First-principles data

compound & symmetry & case & functional & remark & hole capture cross section by direct multiphonon emission at 300 K for the defect in charge state 0 [cm²] & hole capture cross section by direct multiphonon emission at 150 K for the defect in charge state 0 [cm²] & hole capture cross section by direct multiphonon emission at 450 K for the defect in charge state 0 [cm²] & hole trapping coefficient at 300 K via direct multiphonon emission, trap charge state 0 prior to capture [cm³/s] & thermal activation energy of σp near 300 K, hole capture by the defect in charge state 0 [eV] \\
\hline
4H-SiC & No. 186 & Mg-Ti pair (Mg_{Si}–Ti_{Si}), on a hexagonal Si lattice site and a quasi-cubic Si lattice site, respectively, total spin moment 3 μB in the +1 charge state and 2 μB in the 0 charge state & HSE06 + one-dimensional multiphonon theory & the spin is unsure; the pair isn't bound at some charges; such values missed their lab check badly, and real capture can be far faster & 2e-16 & 3.1e-16 & 1.5e-16 & 1.8e-09 & -0.02 \\